We ran DFT (r2SCAN) on Sr3FeN3 (Cmcm) and found that its elastic tensor component C44 is 40.0 GPa, its elastic tensor component C55 is 23.4 GPa and its elastic tensor component C66 is 23.4 GPa.
We ran DFT (r2SCAN) on Sr2ScPt4Si3 (P-4m2) and found that its C_abs/V of a small sphere in water (400–700 nm) is 21 μm²/μm³ and its C_abs/V of a small sphere in water (700–1350 nm) is 8.4 μm²/μm³.
When Ca2Ag2In (Immm) is calculated with DFT (r2SCAN), the imaginary dielectric function ε2 (interband only) at 3 eV is 3.5 and the imaginary dielectric function ε2 (interband only) at 5 eV is 4.2.
When Y2PdGe (P2_1/m) is calculated with DFT (r2SCAN), the elastic tensor component C44 is 58.6 GPa, the elastic tensor component C55 is 37.4 GPa, the elastic tensor component C66 is 62.5 GPa, the elastic tensor component C15 is 9.3 GPa, the elastic tensor component C25 is -3.9 GPa and the elastic tensor component C35 is -9.4 GPa.